ZnAsF5 [C2/c] by DFT (r2SCAN) -> As–F nearest-neighbor distance 1.77 Å, Zn–F nearest-neighbor distance 1.91 Å
C15H16IN3O5 [P-1] by r2SCAN+rVV10 -> C–I nearest-neighbor distance 2.17 Å
MgMn2P2O8 [P1, no. 1] by r2SCAN+U -> P–O nearest-neighbor distance 1.51 Å, Mg–O nearest-neighbor distance 1.95 Å, Mn–O nearest-neighbor distance 2.04 Å
ZnRuCo2C [P4/mmm, no. 123] by DFT (r2SCAN) -> Co–C nearest-neighbor distance 1.88 Å, Ru–C nearest-neighbor distance 1.98 Å, Ru–Zn nearest-neighbor distance 2.66 Å